First-principles data

Crystal & Space group & Functional & Remark & ΔH_mix relative to YMnFeGe2 (I-4m2) and YMnCoGe2 (I-4m2) [meV atom⁻¹] \\
\hline
Y2Mn2FeCoGe4 & C222 & TM & doubtful: it includes the strain energy of another functional's geometry & 12.57 \\